First-principles data

(11-20) VMoN2 surface (space group P-6m2), 8.5 Å thick layer | DFT (LDA) | work function Φ 4.4 eV
HfSnSe4 (space group C2/m), free-standing 2D crystal, number of layers: 1 | PBE+D3(BJ) | m_h* (harmonic average over directions) 0.267 m₀
Ta2O5 (space group C2/m) | MACE-MPA-0 (machine-learned potential) | enthalpy of formation -3.0 eV/atom; vs measured: Ta2O5 (β, orthorhombic): formation enthalpy = -2047.3 kJ/mol
(11-20) CdBe4S3Se2 surface (space group R3m), 5.4 Å thick layer | r2SCAN+D4 | electron affinity 3.5 eV
TiN (space group Immm) | DFT (r2SCAN) | calculated band gap 0.0 eV; vs measured: TiN (rock-salt (B1), Fm-3m): band gap = 0 eV (a metal, no gap)
Sc3In2N5 (space group R-3m), neutral Sc vacancy (site 1 of 2), 30-atom cell | DFT-PBEsol | average outward relaxation of the first-neighbor shell around the defect 0.140 Å | maximum host-atom displacement 0.141 Å
ordered GaSb0.75P0.25 (space group P-43m) | optB88-vdW | calculated band gap 0.0 eV
(110) RuNiAl2 surface (space group P4/mmm), 6.3 Å thick layer | SevenNet-l3i5 (machine-learned potential) | surface energy σ 1.8 J m-2
NbW3Se3STe4 (space group Pm) | PBE+D3(BJ) | ρ 8.959 g cm⁻³ | average nearest-neighbour interatomic distance 2.578 Å | unit-cell parameter a 5.860 Å | cell length b 3.399 Å | cell length c 13.25 Å | conventional unit-cell parameter β 91.10 deg
TiGe (space group P63/mmc), (0001) surface, 10.1 Å film | DFT (LDA) | Fermi-level density of states 0.311 states/eV per atom
CoSnO3 (space group R32) | rSCAN | total magnetic moment per atom 0.6 μB/atom
WAl12 (space group Im-3) | DFT-PBEsol | density of states N(E) averaged over approximately E_F ± 0.4 eV 0.334 states/eV per atom
(100) TiSi surface (space group Cmmm), 10.9 Å thick layer | DFT (LDA) | work function Φ 3.8 eV
(001) ordered Ge0.5Si0.5O2 surface (space group P2/c), 9.3 Å thick layer | DFT (r2SCAN) | electron affinity 4.1 eV
PbGe3O8 (space group Immm), point defect Ga_Ge (site 2 of 2), 1 of 6 replaced | DFT-PBEsol (remark: doubtful) | net spin magnetisation per cell 0.376 μB | maximum local spin moment 0.072 μB
Mg4SiGe3N8 (space group P1) | PET-MAD-S 1.6 (machine-learned potential) | bulk modulus 162 GPa